Calculated properties

* Al(hfac)(CH3)2 adsorbed on Al-terminated θ-CuAl2(001), hfac: hexafluoroacetylacetonate: detailed balance with unit sticking on optB88-vdW//rev-vdW-DF2 (remark: the same calculation in rev-vdW-DF2 missed its lab check on binding energies) desorption rate constant at 200 °C, log10(k/s⁻¹) -8.8, desorption rate constant at 300 °C, log10(k/s⁻¹) -3.8, desorption rate constant at 400 °C, log10(k/s⁻¹) -0.2
* AlHCl2 adsorbed on the Al/Co termination of CoAl(110): detailed balance with unit sticking on rev-vdW-DF2 (remark: this method missed its lab check on binding energies) desorption rate constant at 200 °C, log10(k/s⁻¹) -12.0, desorption rate constant at 300 °C, log10(k/s⁻¹) -7.1, desorption rate constant at 400 °C, log10(k/s⁻¹) -3.7
* cyclo[CH2CH2CH2CH2CH2] adsorbed on Si-terminated hexagonal MoSi2(10-11): detailed balance with unit sticking on rev-vdW-DF2 (remark: this method missed its lab check on binding energies) desorption rate constant at 200 °C, log10(k/s⁻¹) 11.6, desorption rate constant at 300 °C, log10(k/s⁻¹) 12.2, desorption rate constant at 400 °C, log10(k/s⁻¹) 12.7
* BH2OC(CH3)(CHC(CH3)(O))/Mo(321): detailed balance with unit sticking on optB88-vdW//rev-vdW-DF2 (remark: the same calculation in rev-vdW-DF2 missed its lab check on binding energies) desorption rate constant at 200 °C, log10(k/s⁻¹) -17.5, desorption rate constant at 300 °C, log10(k/s⁻¹) -11.1, desorption rate constant at 400 °C, log10(k/s⁻¹) -6.6